Simulation summary

When Au8Pt (I4/mmm, no. 139) is calculated with DFT (r2SCAN), the incompressibility is 166 GPa.